| compound | system | functional | remark | result |
|---|---|---|---|---|
| hcp Ru(0001) / 3 atomic planes of Ta-terminated rock-salt TaN(111) / CsCl-type RuAl(110) junction | listed from the bottom up, matched at 21:16:11 surface cells, strained by up to 2.7%, each crystal's close-packed rows turned from the last one's by 11° then 11° | PBEsol | the same calculation in r2SCAN missed its lab check; an idealized interface | adhesion work at the interface of the bottom Ru with TaN 5.88 J m⁻²; Wad between TaN and the overlying RuAl 5.21 J m⁻² |
| C11b MoSi2(110)/TiN(111)/C11b MoSi2(110) junction with 7 atomic layers of Ti-terminated rock-salt TiN | listed from the bottom up, matched at 3:7:3 surface cells, strained by up to 0.8%, each crystal's close-packed rows turned from the last one's by 19° then 19° | r²SCAN | this method missed its lab check; an idealized interface | Wad between TiN and the overlying MoSi2 4.37 J m⁻² |
| the bcc Mo(110) / 4 atomic planes of hcp Ru(0001) / bcc Mo(110) junction | listed from the bottom up, matched at 14:15:14 surface cells, strained by up to 1.8%, each crystal's close-packed rows turned from the last one's by 11° then 11° | PBEsol | the same calculation in r2SCAN missed its lab check; an idealized interface | Wad (Ru/upper Mo) 5.24 J m⁻² |
| the MnP-type NiSi(010) / 7 atomic planes of Ta-terminated rock-salt TaN(111) / MnP-type NiSi(010) junction | listed from the bottom up, matched at 3:10:3 surface cells, strained by up to 2.3%, each crystal's close-packed rows turned from the last one's by 7° then 7° | r²SCAN | this method missed its lab check; an idealized interface; a lower structure may exist | Wad between TaN and the overlying NiSi 4.25 J m⁻² |
| coincidence interface of W(001) with TiN(001) | matched at 8:9 surface cells, rotated by 45°, TiN strained by -0.2% and -0.2% | r2SCAN+rVV10 | the same calculation in r2SCAN missed its lab check; an idealized interface; a lower structure may exist | work of adhesion (W_adh) 3.07 J m⁻²; W_sep (each side retains its interfacial atoms) 3.15 J m⁻² |
| fcc Cu(111)/hcp Ru(10-10) interface | listed from the bottom up, matched at 10:5 surface cells, strained by up to 1.8%, each crystal's close-packed rows turned from the last one's by 19° | r²SCAN | this method missed its lab check; an idealized interface; it has moments that may be an artifact | work of adhesion between lower copper and upper ruthenium 3.37 J m⁻² |
| fcc Ir(111)/bcc Mo(110)/fcc Ir(111) sandwich with 2 atomic layers of Mo | listed from the bottom up, matched at 15:14:15 surface cells, strained by up to 1.4%, each crystal's close-packed rows turned from the last one's by 11° then 11°, the two leads aligned | PBEsol | the same calculation in r2SCAN missed its lab check; an idealized interface; a layer is distorted or partly rebuilt; a lower structure may exist | Wad (Mo/upper Ir) 6.11 J m⁻² |
| the L12 Al3Sc(111) / 4 atomic planes of bcc Ta(110) / L12 Al3Sc(111) junction | listed from the bottom up, matched at 4:15:4 surface cells, strained by up to 4%, each crystal's close-packed rows turned from the last one's by 22° then 22°, the two leads aligned | PBEsol | the same calculation in r2SCAN missed its lab check; an idealized interface | W_adh between Ta and the upper Al3Sc slab 3.18 J m⁻² |
| bcc Mo(110) / 4 atomic planes of hcp Ti(0001) / bcc W(110) junction | listed from the bottom up, matched at 15:14:15 surface cells, strained by up to 1.2%, close-packed rows parallel | RPBE | the same calculation in r2SCAN missed its lab check; an idealized interface | work of adhesion (between the lower Mo and the Ti) 4.25 J/m²; Wad (Ti/upper W) 4.54 J m⁻² |
| Al-terminated θ-CuAl2(110) / Si-terminated fluorite NiSi2(111) junction | listed from the bottom up, matched at 4:7 surface cells, strained by up to 2.5%, each crystal's close-packed rows turned from the last one's by 9° | PBEsol | the same calculation in r2SCAN missed its lab check; an idealized interface; a lower structure may exist | W_adh for CuAl2 (bottom)/NiSi2 (top) 1.83 J m⁻² |
| hcp Ru(0001)/TiN(001)/hcp Ru(0001) sandwich with 2 atomic layers of rock-salt TiN | listed from the bottom up, matched at 16:11:16 surface cells, strained by up to 2.1%, each crystal's close-packed rows turned from the last one's by 4° then 4° | RPBE | the same calculation in r2SCAN missed its lab check; an idealized interface | adhesion energy between the TiN and the upper Ru 1.37 J m⁻² |
| Rh(111) (fcc)/TiSi(010) (FeB-type) contact | listed from the bottom up, matched at 15:3 surface cells, strained by up to 1.9%, each crystal's close-packed rows turned from the last one's by 8° | PBEsol | the same calculation in r2SCAN missed its lab check; an idealized interface; a lower structure may exist | interfacial work of adhesion, TiSi overlayer on Rh 4.79 J m⁻² |
| the fcc Cu(111) / D022 Al3V(112) junction | listed from the bottom up, matched at 19:4 surface cells, strained by up to 2%, each crystal's close-packed rows turned from the last one's by 23° | r²SCAN | this method missed its lab check; an idealized interface | interfacial work of adhesion, Al3V overlayer on Cu 2.62 J m⁻² |
| bcc Mo(110) / 3 atomic planes of Ta-terminated rock-salt TaN(111) / fcc Cu(111) junction | listed from the bottom up, matched at 10:9:12 surface cells, strained by up to 3.8%, each crystal's close-packed rows turned from the last one's by 0° then 29° | PBEsol | the same calculation in r2SCAN missed its lab check; an idealized interface | adhesion work at the interface of the bottom Mo with TaN 6.15 J m⁻²; adhesion energy between the TaN and the upper Cu 4.16 J m⁻² |
| hcp Ru(0001) / ScAl(110) (CsCl type) junction | listed from the bottom up, matched at 10:4 surface cells, strained by up to 0.9%, each crystal's close-packed rows turned from the last one's by 6° | r²SCAN | this method missed its lab check; an idealized interface | interfacial work of adhesion, ScAl overlayer on Ru 4.12 J m⁻² |
| RhAl(110)/TaN(111)/RhAl(110) sandwich with CsCl-type RhAl and 7 atomic planes of N-terminated rock-salt TaN | listed from the bottom up, matched at 8:12:8 surface cells, strained by up to 2.9%, each crystal's close-packed rows turned from the last one's by 7° then 7° | PBEsol | the same calculation in r2SCAN missed its lab check; an idealized interface; a layer is distorted or partly rebuilt | Wad between TaN and the overlying RhAl 1.45 J m⁻² |